Calculated properties

At the DFT (r2SCAN) level, Cr5NiIr6 (Immm) shows an electrons per atom (filled shells, Cr 3d) of 5.0, a band centre from the Fermi level (filled shells, Cr 3d) of -2.12 eV, an electrons per atom (filled shells, Ni 3d) of 8.7, a band centre from the Fermi level (filled shells, Ni 3d) of -2.22 eV, an electrons per atom (filled shells, Ir 5d) of 7.9 and a band centre from the Fermi level (filled shells, Ir 5d) of -3.35 eV.
At the DFT (r2SCAN) level, AgAu4Zn10 (R-3m) shows an electrons per atom (filled shells, Ag 4d) of 9.9, a band centre from the Fermi level (filled shells, Ag 4d) of -5.49 eV, an electrons per atom (filled shells, Au 5d) of 9.8, a band centre from the Fermi level (filled shells, Au 5d) of -5.20 eV, an electrons per atom (filled shells, Zn 3d) of 10 and a band centre from the Fermi level (filled shells, Zn 3d) of -7.51 eV.
According to r²SCAN+rVV10, Ge3Te2Se (P-3m1) has an electrons per atom (filled shells, Ge 4s) of 1.9, a band centre from the valence band top (filled shells, Ge 4s) of -7.74 eV, an electrons per atom (filled shells, Ge 4p) of 2.1, an electrons per atom (filled shells, Te 5s) of 1.7, a band centre from the valence band top (filled shells, Te 5s) of -11.79 eV and an electrons per atom (filled shells, Te 5p) of 4.1.
At the DFT (r2SCAN) level, VFeIrPt (Pmmm) shows an electrons per atom (filled shells, V 3d) of 3.8, a band centre from the Fermi level (filled shells, V 3d) of -2.39 eV, an electrons per atom (filled shells, Fe 3d) of 6.5, a band centre from the Fermi level (filled shells, Fe 3d) of -3.39 eV, an electrons per atom (filled shells, Ir 5d) of 8.1 and a band centre from the Fermi level (filled shells, Ir 5d) of -3.32 eV.
At the DFT (r2SCAN) level, Ba2CaMg16 (R3m) shows an electrons per atom (filled shells, Ba 5p) of 6.0 and a band centre from the Fermi level (filled shells, Ba 5p) of -13.87 eV.
According to DFT (r2SCAN), Sr3Cu2Zn4 (P-6m2) has an electrons per atom (filled shells, Cu 3d) of 9.9, a band centre from the Fermi level (filled shells, Cu 3d) of -2.89 eV, an electrons per atom (filled shells, Zn 3d) of 10 and a band centre from the Fermi level (filled shells, Zn 3d) of -7.43 eV.
At the r²SCAN+rVV10 level, C4H2Cl2N2S (P2_1/c) shows an electrons per atom (filled shells, C 2p) of 2.6, a band centre from the valence band top (filled shells, C 2p) of -5.76 eV, an electrons per atom (filled shells, H 1s) of 0.7, a band centre from the valence band top (filled shells, H 1s) of -6.59 eV, an electrons per atom (filled shells, N 2p) of 3.5 and a band centre from the valence band top (filled shells, N 2p) of -4.46 eV.
According to DFT (r2SCAN), Ba6MgZn5 (Cmmm) has an electrons per atom (filled shells, Ba 5p) of 6.0, a band centre from the Fermi level (filled shells, Ba 5p) of -14.13 eV, an electrons per atom (filled shells, Zn 3d) of 10 and a band centre from the Fermi level (filled shells, Zn 3d) of -7.18 eV.
At the DFT (r2SCAN) level, La2Pd4AlSn (P-3m1) shows an electrons per atom (filled shells, La 5d) of 2.0, a band centre from the Fermi level (filled shells, La 5d) of -2.51 eV, an electrons per atom (filled shells, La 4f) of 0.2, a band centre from the Fermi level (filled shells, La 4f) of -2.33 eV, an electrons per atom (filled shells, Pd 4d) of 9.3 and a band centre from the Fermi level (filled shells, Pd 4d) of -3.33 eV.
At the DFT (r2SCAN) level, Zr2Ni3AuAl2 (P3m1) shows an electrons per atom (filled shells, Zr 4d) of 3.1, a band centre from the Fermi level (filled shells, Zr 4d) of -2.47 eV, an electrons per atom (filled shells, Ni 3d) of 8.8, a band centre from the Fermi level (filled shells, Ni 3d) of -2.11 eV, an electrons per atom (filled shells, Au 5d) of 9.5 and a band centre from the Fermi level (filled shells, Au 5d) of -5.82 eV.
At the DFT (r2SCAN) level, Sc2MgPd (P4/mmm) shows an electrons per atom (filled shells, Sc 3d) of 1.9, a band centre from the Fermi level (filled shells, Sc 3d) of -1.52 eV, an electrons per atom (filled shells, Pd 4d) of 9.3 and a band centre from the Fermi level (filled shells, Pd 4d) of -3.35 eV.
According to r²SCAN+U, Sr3LaBiCu2HgO10 (P1) has an electrons per atom (filled shells, Bi 6p) of 1.2, a band centre from the Fermi level (filled shells, Bi 6p) of -4.91 eV, an electrons per atom (filled shells, Cu 3d) of 9.2, a band centre from the Fermi level (filled shells, Cu 3d) of -3.90 eV, an electrons per atom (filled shells, Hg 5d) of 9.7 and a band centre from the Fermi level (filled shells, Hg 5d) of -6.97 eV.
At the r²SCAN+rVV10 level, Tl2Y2HfSe6 (C2/m) shows an electrons per atom (filled shells, Tl 6s) of 1.9, a band centre from the valence band top (filled shells, Tl 6s) of -4.68 eV, an electrons per atom (filled shells, Tl 6p) of 0.9, an electrons per atom (filled shells, Y 4d) of 1.8, an electrons per atom (filled shells, Hf 5d) of 2.6 and an electrons per atom (filled shells, Se 4p) of 4.6.
According to DFT (r2SCAN), La2ScGaO6 (P2_1/c) has an electrons per atom (filled shells, Ga 4s) of 0.5, a band centre from the valence band top (filled shells, Ga 4s) of -5.41 eV, an electrons per atom (filled shells, Ga 4p) of 0.7, a band centre from the valence band top (filled shells, Ga 4p) of -3.33 eV, an electrons per atom (filled shells, O 2p) of 4.9 and a band centre from the valence band top (filled shells, O 2p) of -1.71 eV.
According to DFT (r2SCAN), Pd3Pt2In4 (C2/m) has an electrons per atom (filled shells, Pd 4d) of 9.4, a band centre from the Fermi level (filled shells, Pd 4d) of -3.07 eV, an electrons per atom (filled shells, Pt 5d) of 9.1, a band centre from the Fermi level (filled shells, Pt 5d) of -3.42 eV, an electrons per atom (filled shells, In 5s) of 1.0 and a band centre from the Fermi level (filled shells, In 5s) of -6.83 eV.
At the r²SCAN+U level, BaMoF5 (C2/c) shows an electrons per atom (filled shells, Ba 5p) of 5.9, a band centre from the valence band top (filled shells, Ba 5p) of -11.21 eV, an electrons per atom (filled shells, Mo 4d) of 3.8, a band centre from the valence band top (filled shells, Mo 4d) of -2.53 eV, an electrons per atom (filled shells, F 2p) of 5.7 and a band centre from the valence band top (filled shells, F 2p) of -4.26 eV.